compound & symmetry & theory & electron effective mass [m_e] \\
\hline
SrBi$_{2}$SnO$_{6}$ & R32 & PBE & 0.63 \\
ScTaCl8 & P2 & r2SCAN+rVV10 & 2.86 \\